Simulation summary

compound  space group  case  method  remark  result
ZrTiVN3  No. 156  substitutional tantalum impurity at the zirconium site (Ta_Zr), site fraction 1/4  rSCAN  doubtful: the cells may differ in a second way, such as a distortion that only some of them made, so their differences needn't come from the stated change  density of states within about 0.4 eV of the Fermi level 0.452 states/eV per atom
La3Pd2Ni7  No. 12  substitutional gold impurity at the palladium site (AuPd), site fraction 1/6  HSE12  -  density of states within about 0.4 eV of the Fermi level 0.333 states/eV per atom
MgNi2In  P4/mmm  Cu substituting for Mg, 1 in 8  BEEF-vdW  -  density of states within about 0.4 eV of the Fermi level 0.574 states/eV per atom
YNi4In  F-43m  neutral Y-on-In antisite, 24-atom cell  HSE06  -  density of states within about 0.4 eV of the Fermi level 0.499 states/eV per atom
SnPt4Se10  No. 164  substitutional bismuth impurity at the tin site (BiSn), site fraction 1/4  rev-vdW-DF2  -  density of states within about 0.4 eV of the Fermi level 0.205 states/eV per atom
silver indium diselenide (AgInSe2)  No. 166  substitutional bismuth impurity at the selenium site (BiSe), doped with 7.14% bismuth  BEEF-vdW  -  density of states within about 0.4 eV of the Fermi level 0.345 states/eV per atom
Ca2Au3Sn2  No. 12  neutral calcium vacancy (VCa) (next to 6 Au, 2 Ca and 6 Sn), 42 atoms per supercell  r2SCAN  -  density of states within about 0.4 eV of the Fermi level 0.334 states/eV per atom
bismuth oxytelluride (Bi2O2Te)  No. 139  substitutional hydrogen impurity at the oxygen site (HO), doped with 10% hydrogen  HISS  -  density of states within about 0.4 eV of the Fermi level 0.178 states/eV per atom
TiAl3-type Pd3In  I4/mmm  Pb substituting for Pd (site 2 of 2), 1 in 24  r2SCAN+SOC  -  density of states within about 0.4 eV of the Fermi level 0.417 states/eV per atom
MnPd5As  No. 123  neutral palladium vacancy (VPd) (11-fold site), 28 atoms per supercell  HSE06  -  density of states within about 0.4 eV of the Fermi level 0.248 states/eV per atom; spin polarisation near the Fermi level 17.10 %; net spin moment of the cell 18.99 μB; largest spin moment on one atom 4.536 μB
Rh3Zn2Al  No. 65  -  HSE06  -  density of states within about 0.4 eV of the Fermi level 0.264 states/eV per atom
Nb2V2C3  No. 160  substitutional boron impurity at the carbon site (B_C) (site 1 of 3), site fraction 1/12  r2SCAN-L  -  density of states within about 0.4 eV of the Fermi level 0.604 states/eV per atom
Y2Au3Ga4Al  No. 21  -  vdW-DF3-opt2  -  density of states within about 0.4 eV of the Fermi level 0.371 states/eV per atom
Ta2CrSe4Te2  No. 156  substitutional bismuth impurity at the tantalum site (BiTa) (site 1 of 2), site fraction 1/8  r2SCAN+rVV10  doubtful: the cells may be in different spin or electronic states, so their differences needn't come from the stated change  density of states within about 0.4 eV of the Fermi level 0.460 states/eV per atom; spin polarisation near the Fermi level 18.32 %; net spin moment of the cell 10.52 μB
WV2O6  P42/mnm  Au substituting for W, 1 in 4  PBEsol  -  density of states within about 0.4 eV of the Fermi level 0.498 states/eV per atom; spin polarisation near the Fermi level 56.31 %; net spin moment of the cell 10.71 μB; largest spin moment on one atom 1.219 μB
NbPd2  Immm  Mn substituting for Pd, 1 in 18  PBEsol  -  density of states within about 0.4 eV of the Fermi level 0.680 states/eV per atom; spin polarisation near the Fermi level -7.60 %; net spin moment of the cell 3.215 μB; largest spin moment on one atom 3.260 μB